Formula, Case, Method, H-F distance (bond that the reaction forms) [Å], H-F Mayer bond order (bond that the reaction forms)
pre-reaction complex of the gas-phase protolysis HfF4 + CH3CH(CH3)OH → Hf(CH3CH(CH3)O)F3 + HF, calculated as a singlet, ωB97X-D3(BJ), 2.34, 0.00